Computed values

reaction Al(hfac)(CH3)2* → Al(hfac)(CH3)* + CH3* on Rh(111), hfac: hexafluoroacetylacetonate / optB88-vdW//rev-vdW-DF2 (remark: this method puts whole depositions too far uphill; a bond is so stretched that an adsorbate may be little more than its pieces) / ΔE of reaction with adsorbates at infinite separation: -0.35 eV
GaN, Co_i defect, charge +1, spin 1, about C3v symmetry, nucleus: Co with 6 N at 2.13 to 2.41 Å and 6 Ga at 2.26 to 2.56 Å, part of the defect and with the most spin / HSE06 (remark: transition-metal guests' couplings missed their lab check; the orbital term is left out, and may be large) / cobalt-59 hyperfine interaction tensor eigenvalue closest to zero: -136 MHz / intermediate-magnitude principal value of the ⁵⁹Co hyperfine tensor: -136 MHz / largest-magnitude principal value of the ⁵⁹Co hyperfine tensor: -180 MHz / core-polarization contribution to the isotropic hyperfine coupling of ⁵⁹Co: -225 MHz
gaseous ScCl3(NCMe)⁺, doublet, cation of: (acetonitrile)trichloroscandium / ωB97X-D3(BJ) / charge on the Sc atom from Hirshfeld population analysis (HPA): 0.69 e / Hirshfeld q_min(Cl): -0.15 e / maximum Hirshfeld partial charge among the Cl atoms: 0.03 e / Hirshfeld charge on the acetonitrile ligand: 0.39 e / Hirshfeld ρ_s(Sc): 0.00 / lowest Hirshfeld spin population on a single Cl atom: 0.00
H-terminated Si0.75Ge0.25(001)-(2×1) apart from the reaction site, pseudomorphically strained to Si (−1.0%), reaction SiHCl3(g) → SiHCl2* + Cl* (dissociative adsorption) at the two atoms of one dimer (bare Si and bare Si), 2.36 nm² cell / rev-vdW-DF2//r2SCAN+rVV10 (remark: not checked against measurements; one random arrangement of the alloy) / adsorption energy before reaction (negative if bound): -0.35 eV / E_rxn (product vs. separated reactants): -2.22 eV